Calculated properties

| compound | system | theory | remark | distance from central W to ligand I [Å] | smallest angle subtended at tungsten by two bonded iodine atoms [°] | widest angle at tungsten between two W–I bonds [°] |
|---|---|---|---|---|---|---|
| gaseous WI6 | name: tungsten hexaiodide | ωB97X-D3(BJ) | the neutral has a lower form | 2.627 | 90 | 180 |